Crystal	Space group	System	Theory	Remark	Result	lab value
cotunnite-type ZrO2(001) surface	-	thickness t = 6.5 Å	PBE0@PBE	-	theoretical band-gap energy 6.26 eV	bulk ZrO2 (phase not stated): band gap 5.8 eV (indirect)
orthorhombic Fe5Ni	Cmmm, no. 65	-	PBE	-	unit-cell parameter a 4.025 Å; b 12.06 Å; lattice parameter c 2.874 Å; crystallographic density D_x 8.044 g cm⁻³; average nearest-neighbor distance 2.464 Å; separation of the closest pair of atoms 2.459 Å	-
orthorhombic Cr3B4(100) surface	Immm, no. 71	thickness t = 4.3 Å	r²SCAN	doubtful	electronic density of states near the Fermi level (within about 0.2 eV) 0.737 states/eV per atom	-
tetragonal ScPO4(100) surface	I-4, no. 82	thickness t = 11.4 Å	r²SCAN	-	VBM depth below vacuum 6.74 eV	-
monoclinic In2Ga4SeS5	Cm, no. 8	two-dimensional structure, 2 monolayers	PBEsol+D3(BJ)	doubtful	conduction band minimum below the vacuum level 4.31 eV	-
rocksalt ZrC(001) surface	Fm-3m, no. 225	thickness t = 14.0 Å	PBE	-	vacuum work function 4.00 eV	ZrC (Fm-3m): work function 3.8 eV
trigonal In3GaSe3S	P3m1, no. 156	Sn on the In site (next to 1 In and 3 S), doped with 8.33% tin, biaxially strained by -2% in the ordered crystal's own (0001) plane	LDA	doubtful	total magnetization of the cell 0.193 μB; maximum local spin moment 0.021 μB	-
CaF2-type NiSi2(111) surface	-	thickness t = 15.5 Å	PBE	-	electronic density of states near the Fermi level (within about 0.2 eV) 0.321 states/eV per atom	-
monoclinic WMo2S6	Cm, no. 8	Bi on the Mo site (site 2 of 2), on 1 of 6 sublattice sites	MACE-MPA-0+D3(BJ) (machine-learned potential)	-	substitution energy E_sub 5.89 eV	-
monoclinic Bi3SbSe2Te4	Cm, no. 8	-	r²SCAN+D3(BJ)	-	theoretical widest gap in the density of states around E_F 0.731 eV; theoretical ε(lowest unoccupied) − ε(highest occupied) 0.731 eV	-
rhombohedral RuCu4Al10	R-3m, no. 166	Cd on the Al site (site 5 of 5), 10% Cd doping	PBE	-	electronic density of states near the Fermi level (within about 0.4 eV) 0.343 states/eV per atom	-
tetragonal NiCuAl2(110) surface	P4/mmm, no. 123	thickness t = 4.1 Å	LDA	-	theoretical band-gap energy 0.00 eV	-
Pb3S2Se	I4/mmm	As substituting for S, 1 in 10	r²SCAN	-	substitution energy E_sub 1.84 eV	-
hexagonal ZrN(11-20) surface	P63/mmc, no. 194	thickness t = 11.1 Å	PBE	-	electronic density of states near the Fermi level (within about 0.2 eV) 0.558 states/eV per atom	-
cubic Ni2Si	Fm-3m, no. 225	-	PBE	-	electronic density of states near the Fermi level (within about 0.2 eV) 0.709 states/eV per atom; Fermi-surface average of v_F 4.295 10⁵ m/s	-
rhombohedral Mg2Sn2As3	R3m, no. 160	-	r²SCAN	doubtful: it includes the strain energy of another functional's geometry	formation energy -0.26 eV atom⁻¹	-
Hf3TiC2N2	P4mm	S substituting for N (next to 2 Hf and 4 Ti), 1 in 8	AM05	doubtful: it includes the strain energy of another functional's geometry	substitution energy E_sub 1.50 eV	-
orthorhombic V2AlB2	Cmmm, no. 65	-	r²SCAN	-	V/N 10.2 A^3/atom	-
brucite (MgH2O2)	-	two-dimensional structure, 3 monolayers	HSE06@PBE	-	VBM depth below vacuum 5.89 eV	-
trigonal Pb2STe(11-20) surface	P3m1, no. 156	thickness t = 8.6 Å	HSE06@PBE	-	VBM depth below vacuum 4.73 eV	-
orthorhombic Cu2GeSe3(100) surface	-	thickness t = 8.0 Å	r²SCAN	-	vacuum work function 5.19 eV	-
monoclinic HfZrO4	P21, no. 4	-	SevenNet-l3i5 (machine-learned potential)	-	formation energy -3.45 eV atom⁻¹	-
CrB-type NiB(001) surface	-	thickness t = 8.9 Å	PBEsol	-	electronic density of states near the Fermi level (within about 0.2 eV) 0.286 states/eV per atom	-
Sn3S5Se	P3m1	Bi substituting for Se, 1 in 4	PBE+D3(BJ)	-	unit-cell parameter a 3.685 Å; lattice parameter c 17.90 Å; average bond length at the dopant site (3 nearest neighbors) 3.044 Å; change in cell volume per atom 0.953 %	-
orthorhombic FeB4(010) surface	-	thickness t = 10.5 Å	r²SCAN	doubtful	electronic density of states near the Fermi level (within about 0.2 eV) 0.236 states/eV per atom	-
triclinic Zr3WO8	P1, no. 1	-	PBEsol	doubtful: the cell and its end members may not have kept one structure	energy of mixing ΔE_mix (reference states: ZrO2 and WO2, both in space group P21/c) 65.12 meV per atom	-
tetragonal NaI	I4/mmm, no. 139	Hg on the Na site, -1.2% biaxial strain in the (001) plane, 1/16 doping	PBE	doubtful: it includes the strain energy of another functional's geometry	substitution energy E_sub 2.88 eV	-
trigonal GaAl5Sb6	P3m1, no. 156	Si on the Al site (site 1 of 5), on 1 of 15 sublattice sites	PBEsol+D3	doubtful: it includes the strain energy of another functional's geometry	substitution energy E_sub 1.35 eV	-
tetragonal Si3Ge	P-4m2, no. 115	-	PET-MAD-S 1.6 (machine-learned potential)	-	incompressibility 83 GPa	-
tetragonal LaNi2B2C	I4/mmm, no. 139	neutral C-site vacancy, 30-site supercell, all Δμ = 0 relative to the elemental phases	PET-OMat-S (machine-learned potential)	-	defect formation enthalpy ΔH_f 0.95 eV	-
InAlAsSb	Pmm2	-	PET-OMat-S (machine-learned potential)	-	modulus of rigidity (Hill average) 26.39 GPa; E_VRH 67.10 GPa	-
monoclinic Ru2GeSi	P21, no. 4	neutral Si-site vacancy, 32-site supercell, all Δμ = 0 relative to the elemental phases	SevenNet-l3i5+D3(BJ) (machine-learned potential)	-	defect formation enthalpy ΔH_f 2.78 eV	-